DFT-PBE run on Hf4Ti2C3N3 (space group Pm) finished: N(E) within ~0.4 eV of EF = 0.272 states/eV per atom
DFT-PBEsol run on ZrCo2H4 (space group I41/a, no. 88), in the ZrV2H4 lattice finished: N(E) within ~0.4 eV of EF = 0.621 states/eV per atom, degree of spin polarisation around EF = -51.08 %, maximum local spin moment = 1.239 μ_B
RPBE run on α-ZrSi finished: N(E) within ~0.4 eV of EF = 0.331 states/eV per atom
rev-vdW-DF2 run on TiNb (space group Pm-3m, no. 221) finished: N(E) within ~0.4 eV of EF = 1.743 states/eV per atom
DFT-PBEsol run on CoNi2Al3 (space group P4/mmm, no. 123), (001) in-plane biaxial strain of -1% finished: N(E) within ~0.4 eV of EF = 0.507 states/eV per atom, maximum local spin moment = 0.000 μ_B, energy difference ΔE with respect to the unstrained lattice = 0.756 meV per atom, direction-averaged in-plane stress σip (positive for tension) = -0.992 GPa
PBE+D3(BJ) run on ordered PtS0.5Se1.5 (space group P-1, no. 2) finished: N(E) within ~0.4 eV of EF = 0.224 states/eV per atom, configurational energy (P21/m ordering taken as zero) = 1.161 meV per atom
DFT (LDA) run on SbB7N8 (space group Amm2) (remark: doubtful) finished: N(E) within ~0.4 eV of EF = 0.165 states/eV per atom
DFT-PBEsol run on Mo4Cr2CN5 (space group P3m1, no. 156), biaxially strained by -3.6% in the (0001) plane, cell otherwise fixed finished: N(E) within ~0.4 eV of EF = 0.486 states/eV per atom, energy difference ΔE with respect to the unstrained lattice = 68.03 meV per atom, direction-averaged in-plane stress σip (positive for tension) = -35.36 GPa
DFT-PBEsol run on Ta5Nb2Ru7 (space group P4/mmm) finished: N(E) within ~0.4 eV of EF = 0.834 states/eV per atom
PBE+rVV10L run on HfTaC2 (space group P2/m, no. 10), in the TiTaC2 lattice finished: N(E) within ~0.4 eV of EF = 0.237 states/eV per atom
DFT-PBE run on Hf2Ta5C7 (space group I4/mmm, no. 139) finished: N(E) within ~0.4 eV of EF = 0.290 states/eV per atom
WC run on Pd2Ni3 (space group Immm, no. 71), in the ferromagnetic phase finished: N(E) within ~0.4 eV of EF = 1.531 states/eV per atom, degree of spin polarisation around EF = -62.15 %, maximum local spin moment = 0.795 μ_B